Calculations on ScSbS2 (P1) with DFT-PBEsol yield a hole conductivity effective mass (directional harmonic mean) of 0.366 m_e, a polycrystalline shear modulus in the Voigt-Reuss-Hill approximation of 16.19 GPa, a Hill-averaged Young's modulus of 42.85 GPa, a Poisson's ratio from the Hill-averaged bulk and shear moduli of 0.323 and a polycrystalline longitudinal sound velocity of 3.943 km/s.

With MVS, we obtain for Ni2CuSn (I4/mmm) a density of states within about 0.2 eV of the Fermi energy of 0.557 states/eV per atom and a ⟨vF⟩ of 5.383 10⁵ m/s.

Calculations on Sr4IrAu (P4/mmm) with BLYP yield a volume of 35.5 A^3/atom.

With DFT-HSE06, we obtain for Ti2CAs (No. 194) a calculated band gap of 0.00 eV.

With DFT-r2SCAN, we obtain for Ca4Zn2SbAsBi2 (Cm) a formation energy of -0.92 eV/atom.

Calculations on ScZr2AgCu2Al3 (No. 38) with DFT-PBEsol yield a density of states within about 0.2 eV of the Fermi energy of 0.529 states/eV per atom, a polycrystalline shear modulus in the Voigt-Reuss-Hill approximation of 61.84 GPa, a Hill-averaged Young's modulus of 158.2 GPa, a Poisson's ratio from the Hill-averaged bulk and shear moduli of 0.280, a polycrystalline longitudinal sound velocity of 5.844 km/s and a transverse sound velocity vt of the polycrystalline aggregate of 3.233 km/s.

Calculations on Ag2Mg2In2TeSe5 (P1) with mBEEF yield an average electron effective mass of 0.15 m_e.

Calculations on NaAgLiSb (P63mc) (+1% biaxial strain in the (0001) plane) with AM05 (remark: without LO-TO splitting) yield a maximum zone-center phonon frequency (no LO-TO splitting) of 315 cm-1.

With DFT-r2SCAN, we obtain for CsRb2MnO4 (No. 82) (constrained to the CsRb2ReO4 lattice) a magnetic moment of 0.25 μ_B/atom.

Calculations on LiAg2AlF6 (No. 225) with PET-MAD-S 1.6 (machine-learned potential) (remark: without LO-TO splitting) yield a maximum zone-center phonon frequency (no LO-TO splitting) of 592 cm-1.

Calculations on Zr4PdAu (No. 97) with DFT (LDA) (remark: without LO-TO splitting) yield a maximum zone-center phonon frequency (no LO-TO splitting) of 246 cm-1.

Calculations on W2InGaO8 (No. 44) (P = 3 GPa) with HSE12 yield a volume of 11.0 A^3/atom.